DFT results

Formula  Symmetry  System  expt.  Method  Remark  Result
BaAl$_{4}$Te$_{7}$  Pmn2$_{1}$  -  -  r²SCAN+rVV10  -  formation energy -0.81 eV/atom
RbBaTa$_{2}$S$_{6}$  P$\bar{3}$m1  -  -  HSE06  -  calculated minimum direct band gap 0.86 eV
AlVMoO$_{7}$  Pnma  -  -  r²SCAN  -  mean binding energy of lithium in the interstices 2.54 eV/atom; relative volume change on filling with lithium -0.7 %; average open-circuit voltage (OCV) for Li insertion 2.54 V; number of Li atoms inserted per formula unit 0.5; decomposition energy after filling with lithium (negative if stable) 35 meV atom⁻¹
MnO  P3  -  MnO (phase not stated): ordered moment 4.58 μB (for Mn, type-II antiferromagnetic phase)  r²SCAN+U  -  largest local moment 4.06 μ_B; magnetic polarization J 0.00 T; energy gain of the FM state over the most stable alternative spin configuration -152 meV per magnetic atom
Li$_{4}$Au$_{3}$  I$\bar{4}$3d  -  -  PBE  -  crystallographic density D$_{x}$ 8.79 g/cm³; atomization energy per atom 2.66 eV/atom; DOS at E$_{F}$ 0.27 per eV per atom
BaBiF$_{6}$  P1  -  -  HSE06  -  calculated minimum direct band gap 2.78 eV
ordered Mg$_{1.5}$Zn$_{1.5}$Sb$_{2}$  P3m1  -  -  HSE06  -  calculated band gap 0.00 eV
CsFe$_{2}$P$_{2}$  I4/mmm  -  -  r²SCAN  -  formation energy -0.49 eV/atom
CsK$_{2}$YCl$_{6}$  Fm$\bar{3}$m  -  -  r²SCAN+rVV10  -  V/N 39.0 Å³ per atom
NiCoMnF$_{6}$  P4$_{2}$nm  -  -  r²SCAN+U  -  crystallographic density D$_{x}$ 4.40 g/cm³; E$_{hull}$ (compound itself excluded from the hull) 3 meV atom⁻¹
K$_{5}$AgP$_{2}$  R$\bar{3}$m  -  -  r²SCAN  -  electronic contribution to the dielectric constant from r2SCAN 5.23
Rb$_{2}$AgMoI$_{6}$  Fm$\bar{3}$m  -  -  HSE06  -  calculated band gap 1.81 eV
Hg$_{3}$S$_{2}$Cl$_{2}$  F222  -  -  r²SCAN  -  formation energy -0.51 eV/atom
pyrochlore Lu$_{2}$V$_{2}$O$_{7}$  -  transition: Curie  Curie temperature 73 K (pyrochlore)  r²SCAN+U fit to orders, Monte Carlo  -  Curie temperature from energy mapping 60 K
Bi$_{2}$VO$_{5}$  Imm2  -  -  r²SCAN+U  -  largest local moment 0.67 μ_B; magnetic polarization J 0.00 T; energy gain of the FM state over the most stable alternative spin configuration -24 meV per magnetic atom
SrAgP  P$\bar{6}$m2  -  -  HSEsol  -  formation energy -0.81 eV/atom
CrVTe4  P2/m  -  -  r²SCAN  -  V/N 26.0 Å³ per atom
KTcO(PO4)  Fdd2  -  -  r²SCAN  -  V/N 15.2 Å³ per atom
D024 HfPt$_{3}$  P6$_{3}$/mmc  no spin  -  PBE  -  calculated band gap 0.00 eV
Si$_{4}$As$_{2}$O$_{11}$  Cm  -  -  r²SCAN+rVV10  -  calculated band gap 4.60 eV
Tl$_{3}$VI$_{6}$  R3  -  -  r²SCAN+U+rVV10  the magnetic order is undecided  largest local moment 2.01 μ_B; magnetic polarization J 0.06 T; energy gain of the FM state over the most stable alternative spin configuration 0.0 meV per magnetic atom
Li2PdO2  Immm  -  -  evGW0  -  calculated band gap 3.48 eV
Ca$_{2}$Co$_{3}$O$_{7}$  C2/m  -  -  r²SCAN  -  crystallographic density D$_{x}$ 5.31 g/cm³; E$_{hull}$ (compound itself excluded from the hull) 108 meV atom⁻¹; atomization energy per atom 5.06 eV/atom
K8Sb  I4/mmm  -  -  r²SCAN  -  formation energy -0.15 eV/atom
TiVCP  P$\bar{3}$m1  -  -  r²SCAN  -  crystallographic density D$_{x}$ 5.01 g/cm³; E$_{hull}$ (compound itself excluded from the hull) -7 meV atom⁻¹; atomization energy per atom 6.06 eV/atom; DOS at E$_{F}$ 0.26 per eV per atom
iron antimonate  I4$_{1}$md  -  -  r²SCAN  -  magnetization μ_0M (r2SCAN) 0.00 T
CsCaSb  P4/nmm  -  -  PBE  -  V/N 44.2 Å³ per atom
AlB2-type magnesium diboride  -  -  density 2.633 g/cm³ (AlB2 type, powder, calculated from lattice constants, X-ray), cohesive energy 4.673 eV per atom (derived from the formation enthalpy)  PBE  -  crystallographic density D$_{x}$ 2.64 g/cm³; atomization energy per atom 4.80 eV/atom; DOS at E$_{F}$ 0.23 per eV per atom
Rb$_{2}$Ni$_{3}$O$_{4}$  Fddd  -  -  r²SCAN+rVV10  -  crystallographic density D$_{x}$ 5.02 g/cm³; E$_{hull}$ (compound itself excluded from the hull) 22 meV atom⁻¹; atomization energy per atom 4.36 eV/atom
CaMnZnGe2  I-4m2  -  -  r²SCAN  -  largest local moment 3.71 μ_B; magnetic polarization J 0.46 T; Fermi-level spin polarization magnitude 43 %; energy gain of the FM state over the most stable alternative spin configuration 6 meV per magnetic atom
CsMo2O2(PO4)(P2O7)  P21  -  -  r²SCAN+U  -  calculated minimum direct band gap 2.39 eV
rubidium hexafluorotantalate  P4$_{2}$/mcm  -  -  r²SCAN  -  net magnetic moment μ 0.00 μB/atom